CsRbAl₂S₄ [C2, monoclinic]
functional: vdW-DF2
formation energy: -1.59 eV/atom